P63/mmc GaS(0001) on R-3m NaInSe2(01-12) was studied in r²SCAN+rVV10, where its work of separation equals 0.143 J/m², its shortest distance across equals 3.42 Å and its interface dipole equals -0.0287 eV. P-3m1 NiTe2(0001) on Pm-3m HoMg(100) was studied in r²SCAN+rVV10, where its shortest distance across equals 2.81 Å.